## (-111)-oriented monoclinic HfO₂ after surface hydroxylation (2.3 × 10¹⁴ terminal and 2.3 × 10¹⁴ bridging OH groups/cm²), C atom (in C2CoNO3; bonded to O and Co; one of 2 alike) of the adsorbed product of the step Co(CO)3(NO) → Co(CO)2(NO)* + CO, adsorbed at an areal density of 0.76/nm²
r2SCAN on r2SCAN+rVV10 geometries results
remark: the product may have lower forms
Bader charge of C (ground state): 0.91 e

## gaseous ZnCl2(NHMe2), name: dichloro(dimethylamine)zinc
binary-encounter-Bethe (BEB) theory on G0W0 levels//ωB97X-D3(BJ) results
remark: not checked against measurements
electron-impact ionization rate coefficient (Maxwellian electrons, kT = 2 eV): 3.7e-16 m³/s
electron-impact ionization rate coefficient (Maxwellian electrons, kT = 3 eV): 3.2e-15 m³/s
electron-impact ionization rate coefficient (Maxwellian electrons, kT = 5 eV): 2.2e-14 m³/s
electron-impact ionization rate coefficient (Maxwellian electrons, kT = 10 eV): 1.2e-13 m³/s

## hexagonal gallium nitride, Beᵢ–Fe_Ga complex, charge +1, spin 2, about Cs symmetry, nucleus: Ga with 4 N at 1.92 to 1.96 Å, 2.98 Å from the atom with the most spin, mean of 2 alike
hybrid DFT (HSE06) results
remark: the isotropic part lacks core polarization
isotropic ⁶⁹Ga hyperfine coupling a: 9.14 MHz
axial ⁶⁹Ga hyperfine coupling b (A∥ = a + 2b): 0.85 MHz

## the gas-phase protolysis Sn(CH3)I3 + HI → SnI4 + CH4
PBE0-D3(BJ)//ωB97X-D3(BJ) results
reaction enthalpy at 298 K: -105.1 kJ/mol

## excess argon atom in a-Ti₃₅Si₂₂N₄₃, in one cell, at the most stable site, with nearby atoms Ti 2.62, N 2.65, Si 2.72, N 2.75, N 2.77, Ti 2.99, Ti 3.00, N 3.01, Ti 3.10, Ti 3.26 Å away, without zero-point energy
DFT (r2SCAN) results
remark: not checked against measurements; a most stable site has a host atom moved to another place, and a lower one may have been missed; a learned potential made the glass
solution energy at the most stable site (per atom, from Ar gas): 2.93 eV

## clean (-111) surface of monoclinic ZrO₂, ordered monolayer of the phosphonic acid C11H23O3P (R-PO(OH)2 → RPO3H* + H*, R = undec-10-enyl, H* on a surface anion), 2-molecule cell, 4.51 molecules/nm²
BEEF-vdW on rev-vdW-DF2 geometries results
remark: this kind of calculation missed its lab check; such changes were mostly too negative; a proton has passed between the heads, so the equation gives their average form
change in work function on coating (the step in the vacuum level, with no band bending): -0.69 eV

## polar orthorhombic (Pca21) HfO2 with Mg on 6.25% of the cation sites and Mo on 6.25% of the cation sites, stress-free, one quasi-random Hf28Mg2Mo2O64 cell, single domain, axis 1 the long one and 3 along the polarization as counted from fluorite
DFT (LDA) results
remark: not checked against measurements
piezoelectric constant e33: -1.53 C/m²
piezoelectric constant e31: -1.71 C/m²
piezoelectric constant e32: -1.41 C/m²
piezoelectric constant e15: -0.23 C/m²
piezoelectric constant e24: 0.75 C/m²

## breaking of the Si-H bond of SiH₃-H by OH⁻ ions accompanied by N(CH₃)₄⁺ in aqueous solution, associative reaction path, 1 M etchant as a preformed complex, 3 added explicit waters
ωB97M-V/SMD//B3LYP-D4 results
remark: this method missed its lab check
electronic energy of the reactant complex relative to the separated reactants: -13.6 kJ/mol
electronic energy of the first transition state relative to the separated reactants (Si-O forms): -4.7 kJ/mol
electronic energy of the first intermediate relative to the separated reactants (adduct): -24.2 kJ/mol
electronic energy of the second intermediate relative to the separated reactants (with the bond broken and a new group on the center): -4.1 kJ/mol
electronic energy of the third transition state relative to the separated reactants (H transfer): -0.5 kJ/mol
electronic energy of the product complex relative to the separated reactants: -95.0 kJ/mol

## amorphous indium-zinc oxide (1:3 In:Zn), In atom (bonded to 5 O; 3.29 Å from the defect) at an O vacancy holding two H (charge +2; as one H on metal and a hydroxyl; the missing O was bonded to 1 In and 3 Zn; nearest metals In at 1.9 Å, Zn at 2.2 Å, Zn at 2.2 Å, Zn at 2.3 Å and In at 3.3 Å)
HSE06 on r2SCAN geometries results
remark: such values missed their lab check, which had only other elements; a learned potential made the glass
quadrupole coupling C_Q of ¹¹⁵In: 306 MHz

## clean (001) surface of germanium with 2×1 periodicity, reaction AlCl3(g) → AlCl2* + Cl* (dissociative adsorption; the two halves go to the two atoms of one dimer) at whichever two nearby dimer atoms give the lowest path (bare Ge and bare Ge), 2.56 nm² slab cell
r2SCAN+rVV10 results
length of the new Al-Ge bond in the product: 2.40 Å
length of the new Cl-Ge bond in the product: 2.20 Å

## diniobium nitride (P-31m, #162), vacancy-assisted calcium migration, on the Nb sublattice, in a pair with one Nb vacancy
PBEsol on r2SCAN geometries results
remark: not checked against measurements
solute-vacancy binding energy (positive if they attract): 0.34 eV

## B4 zinc oxide, Li_Zn–Li_Zn complex, lowest-energy configuration for each charge state
HSEsol results
remark: not checked against measurements
lowest principal value of the elastic dipole (positive if it expands the crystal) (charge 0): -1.0 eV
middle principal value of the elastic dipole (positive if it expands the crystal) (charge 0): 2.2 eV
highest principal value of the elastic dipole (positive if it expands the crystal) (charge 0): 5.7 eV

## gaseous Al(allyl)3, name: tris(allyl)aluminium
G0W0@ωB97X-D3(BJ)//ωB97X-D3(BJ) results
remark: not checked against measurements
binding energy of occupied level 2 (counted from the highest, with levels of like energy grouped): 8.8 eV
binding energy of occupied level 3 (counted from the highest, with levels of like energy grouped): 9.2 eV
binding energy of occupied level 4 (counted from the highest, with levels of like energy grouped): 11.2 eV
binding energy of occupied level 5 (counted from the highest, with levels of like energy grouped): 12.4 eV
binding energy of occupied level 6 (counted from the highest, with levels of like energy grouped): 13.0 eV
binding energy of occupied level 7 (counted from the highest, with levels of like energy grouped): 13.4 eV

## aqueous [Ca(C2H4O7P2)(H2O)5]²⁻, pentagonal bipyramidal, singlet, ligand bound by 2 phosphoryl O, protonated at alcohol O; ligand, in any protonation state: 1-hydroxyethane-1,1-diphosphonate
B3LYP-D4/C-PCM with no outer waters results
highest harmonic wavenumber: 3859 cm-1

## third transition state in the aqueous oxidation of the Ge-Ge bond of Ge(OH)F2-GeH3 (a cluster model of germanium) by H2O2, 3 further explicit waters, etchant at 1 mol/L, multistep oxidation; at this point: Ge-O forms, O-O breaks and 3 H transfers
ωB97M-V/SMD//B3LYP-D4 results
intrinsic atomic orbital charge on the central Ge: 0.99 e
intrinsic atomic orbital charge on the leaving Ge: 0.84 e
Ge-O Wiberg bond order (forming bond): 0.27

## zincblende gallium arsenide, Tiᵢ center, charge +1, spin 3/2, about Td symmetry, nucleus: As with 4 Ga at 2.39 to 2.46 Å, 5.02 Å from the atom with the most spin, mean of 4 alike
DD-PBE0 on HSE06 geometries results
remark: the isotropic part lacks core polarization
isotropic ⁷⁵As hyperfine coupling a: 10.6 MHz
axial ⁷⁵As hyperfine coupling b (A∥ = a + 2b): -0.58 MHz

## anatase TiO₂(001) hydroxylated to 4.7 terminal OH groups/nm², Cl atom (bonded to Zr) of intact adsorbed ZrCl4, adsorbed at an areal density of 0.78/nm²
HSE06 ΔSCF on r2SCAN+rVV10 geometries results
remark: its lab check passed, but had no case like this; the real surface's full reconstruction is left out
core-level Cl 2p3/2 binding energy (from the vacuum level of the adsorbate-free surface, calibrated to one measured line): 203.25 eV

## polar orthorhombic Hf₀.₅Zr₀.₅O₂ (space group 29) with cation-site Sr at 6.25% and compensating O vacancies on 3.12% of the O sublattice, biaxially strained (0%) (111) film, single Hf₁₅Zr₁₅Sr₂O₆₂ SQS, coherent polarization reversal, O-crossing path through Pbcm (cation planes traversed)
r2SCAN+rVV10 results
volume per cation site (at the transition state): 33.65 Å³
computed band gap (at the transition state): 3.9 eV

## Ir (fcc) sigma-7 (321)[-111] symmetric tilt grain boundary with Zn solute, areal solute density 1/0.83 nm⁻²
DFT (r2SCAN) results
remark: only its sign was checked against measurements
Rice-Wang change in the work of separation per solute atom (negative if embrittling) (solute left where the cleavage finds it): -0.65 eV
change in the work of separation per area (solute left where the cleavage finds it): -0.13 J/m²

## amorphous-state ZrF₄, reaction Zr* + 4 F* + 4 CH3OH(g) → Zr vacancy + Zr(OCH3)4(g) + 4 HF(g) at a top Zr atom (originally bonded to 6 F), lateral cell area of 1.39 nm²
RPBE//r2SCAN+rVV10 results
remark: r2SCAN+rVV10 missed its lab check on which materials etch; one site of one small amorphous model
overall reaction energy per atom removed: 3.46 eV

## F transfer from adsorbed SiF₃ to the Mo/Si-terminated tetragonal MoSi₂(110) surface to give SiF₂* and F*
rev-vdW-DF2 results
F-Si distance in the transition state (breaking bond): 2.81 Å
magnitude of the transition state's imaginary frequency (rigid slab): 43 cm-1
net Bader charge on the adsorbate in the transition state: -0.89 e
zero-point correction to the forward barrier: -0.03 eV

## crystalline Ga₂O₃ (C2/m), etch reaction 1/2 Ga2O3(s) + 3 iPrOH(g) → Ga(OiPr)3(g) + 1.5 H2O(g)
HSE06-D3(BJ)//r2SCAN+rVV10 results
remark: only r2SCAN+rVV10 has a lab check's verdict
overall reaction energy per atom removed: 1.87 eV

## silicon carbide (F-43m, #216), Ge substituting for Si at the C core of a 90° Shockley partial, Burgers vector 1/6⟨112⟩, line along ⟨110⟩, glide plane (111), core structure: glide set, with the double-period reconstruction, one defect per 12.3 Å of line
DFT (r2SCAN) results
distance from Ge to its nearest atom (in the bulk, charge 0): 1.96 Å
Löwdin charge of Ge (in the bulk, charge 0): 0.88 e
relaxation volume (in the bulk, charge 0): 3.0 Å³

## third transition state in the aqueous cleavage of the Ti-O bond of Ti(OH)3-OSi(OH)3 (a cluster model of a silicate of Ti) by HF with H3O⁺, 3 further explicit waters, etchant at 1 mol/L, its parts already together, a path on which the metal first binds the new group; at this point: Ti-O breaks
B3LYP-D4/C-PCM results
magnitude of the imaginary frequency: 57 cm-1

## first transition state in the aqueous cleavage of the Si-O bond of Si(CH2SiH3)(OH)2-OSiH3 (a cluster model of a low-k film or a silane's monolayer) by HF2⁻, 3 further explicit waters, etchant at 1 mol/L, associative path; at this point: Si-F forms
ωB97M-V/SMD//B3LYP-D4 results
Si-O Wiberg bond order (bond to the leaving group): 0.60
intrinsic atomic orbital charge on the central Si: 1.79 e
intrinsic atomic orbital charge on the leaving O: -1.04 e
Si-F Wiberg bond order (forming bond): 0.26

## zincblende aluminum arsenide, Hᵢ–V_As complex, charge +2, atom: Al with 3 As at 2.39 to 2.40 Å, 2.9 Å from the defect
r2SCAN ΔSCF results
remark: such values missed their lab check, which had only other elements; one k-point can split like atoms by about 0.3 eV
core-level Al 2p binding-energy shift (relative to the perfect crystal): 1.21 eV
initial-state part of the Al 2p shift (relative to the perfect crystal): 1.24 eV
final-state (screening) part of the Al 2p shift (relative to the perfect crystal): -0.03 eV

## Al–As bond oxidation in AlCl₂(H₂O)-AsH₂ (AlAs cluster model) by aqueous Br₂, 3 extra explicit H2O, [etchant] = 1 M, multistep oxidation pathway
r2SCAN-D4/SMD//B3LYP-D4 results
remark: this method missed its lab check; rough, as its top isn't a saddle; the metal has fewer neighbors than in many solids, so may react far more easily than its film; the metal may hold too few waters; ωB97M-V's barriers on metals are below measured ones
Gibbs energy barrier at 25 °C (largest rise from the reactants or any minimum reached first): 2.6 kJ/mol
log10 of the Eyring rate per bond in s⁻¹ (25 °C, 1 mol/L of etchant): 12.3

## beta-silicon nitride (P6₃/m, #176), Hg_Si center, charge +1, spin 3/2, about C1 symmetry, nucleus: N with 2 Si at 1.71 to 1.73 Å and 1 Hg at 2.06 Å, 3.45 Å from the atom with the most spin
r2SCAN on HSE06 geometries results
remark: the ground state is unsure
quadrupole coupling eQVzz/h of ¹⁴N: 1.99 MHz
net spin on the atom (in its Voronoi cell): 0.495 electrons

## La at the coincidence interface of Cu(111) with Ru(0001), one solute atom per 0.72 nm², matched at 13:12 surface cells, rotated by 16.1°, Ru strained by -2.7% and -2.7%
RPBE results
remark: the same calculation in r2SCAN missed its lab check; an idealized interface, with no sites tried inside the Ru; the conductor would break within itself first
Rice-Wang change in the work of separation per solute atom (negative if embrittling) (solute on the Ru fracture surface): -2.39 eV

## amorphous In-Ga-Zn oxide (In:Ga:Zn = 1:2:1), Ga atom (bonded to 4 O; 2.81 Å from the defect) at an O vacancy with one H 3.9 Å away (charge -1; as H on metal; the missing O was bonded to 1 In and 2 Ga; the metals nearest to the vacant site are In at 1.4 Å, Ga at 1.7 Å, Zn at 2.2 Å, Ga at 2.8 Å and Zn at 3.6 Å)
DFT (r2SCAN) results
remark: such values missed their lab check; a learned potential made the glass; metals trap two of the electrons, and in HSE06 such forms are almost never as stable as charge +1
quadrupole coupling C_Q of ⁷¹Ga: 26.3 MHz
field-gradient asymmetry η: 0.67

## ordered AlSb₀.₁₂₅As₀.₈₇₅ (F-43m, #216), Rh_Al center, ordered alloy, 16e, local environment 3As+1Sb, average bond 2.49 Å
DFT (r2SCAN) results
distance from the Rh atom to its nearest neighbour, As (charge +2): 2.39 Å
displacement of the Rh atom from the lattice site (charge +2): 0.08 Å
distance from the Rh atom to its nearest neighbour, As (charge +1): 2.41 Å
displacement of the Rh atom from the lattice site (charge +1): 0.10 Å
distance from the Rh atom to its nearest neighbour, As (charge -1): 2.40 Å
displacement of the Rh atom from the lattice site (charge -1): 0.24 Å

## Si(100)-(2×1) with the dangling bond of each dimer atom saturated by H, band of the bend of SiH bonded to three Si (6 modes per cell) at the reacting site before the step Si-H* + CoCp2 → Si-C5H5* + CoH(C5H5), lateral cell size 1.2 nm²
rev-vdW-DF2 results
harmonic wavenumber (intensity-weighted mean): 591 cm-1